Simulation summary

Compound, Symmetry, System, Theory, Result
Ta3WC4, C2/m, +3% biaxial strain in the (001) plane, DFT (PBE), first-shell C bond distance (max.) 2.294 angstrom; out-of-plane strain normal to (001) -1.779 %
monoclinic CInN2Ti2, "Cm, No. 8", uniaxially strained by +1% along [100], DFT (PBE), first-shell C bond distance (max.) 2.301 angstrom; mean lateral strain ε_lat -0.300 %